r2SCAN+U predicts that monoclinic VZnAs2O7 in P21/c has an average Bader charge of Zn of 1.42 e, an average Bader charge of V of 2.18 e, an average Bader charge of As of 2.36 e and an average Bader charge of O of -1.19 e.
r2SCAN+rVV10 predicts that orthorhombic GaBi3Te6 in Cmc21 has an average Bader charge of Bi of 0.84 e, an average Bader charge of Ga of 0.68 e and an average Bader charge of Te of -0.53 e.
r2SCAN+rVV10 gives TlCdPuTe3 in Cmcm an average Bader charge of Tl of 0.53 e, an average Bader charge of Cd of 0.44 e, an average Bader charge of Pu of 1.57 e and an average Bader charge of Te of -0.85 e.
r²SCAN predicts that Au4Ga3Sb3 in P3m1 has an average Bader charge of Au of -0.75 e, an average Bader charge of Ga of 0.59 e and an average Bader charge of Sb of 0.40 e.
r²SCAN predicts that orthorhombic Ga6Mn2Hf3 in Pmmn has an average Bader charge of Hf of 1.35 e, an average Bader charge of Mn of 0.14 e and an average Bader charge of Ga of -0.72 e.
r²SCAN predicts that MgTaRuRh in F-43m has an average Bader charge of Mg of 1.59 e, an average Bader charge of Ta of 1.29 e, an average Bader charge of Ru of -1.38 e and an average Bader charge of Rh of -1.50 e.
r2SCAN+rVV10 gives TiPtBi in R-3m an average Bader charge of Ti of 1.57 e, an average Bader charge of Pt of -1.64 e and an average Bader charge of Bi of 0.07 e.
r2SCAN+rVV10 predicts that triclinic C22H28N2O6 in P-1 has an average Bader charge of C of 0.24 e, an average Bader charge of H of 0.16 e, an average Bader charge of O of -1.24 e and an average Bader charge of N of -1.20 e.